Calculated properties

r2SCAN run on fluorine solute at the Σ3[1-10](112) symmetrical tilt grain boundary in body-centered cubic tungsten, 1 solute atom per 0.74 nm² (remark: not checked against measurements) finished: free-surface segregation energy, ΔE_seg^FS, relative to substitutional solute in bulk W, with the solute where cleavage leaves it (negative = segregation favored) = -5.98 eV
r2SCAN run on interfacial F in the W(110)/N-TiN(111) coincidence interface (N-terminated TiN), interfacial solute density of one atom per 0.99 nm², 14:13 surface cells in coincidence at 0.8°, TiN side strained by 0.8% and -2.2% (remark: not checked against measurements; an idealized interface, with no sites tried inside the TiN) finished: ΔE_seg (free surface) for a solute moving from a bulk W substitutional site onto the W fracture surface, negative if bound = -6.98 eV